Simulation summary

Formula & Space group & System & Functional & Calculated E$_{g}$^dir [eV] \\
\hline
MoS$_{3}$Se$_{5}$W$_{3}$ & Cm, No. 8 & +1.6% (100) biaxial strain & HSE06@PBE & 1.764 \\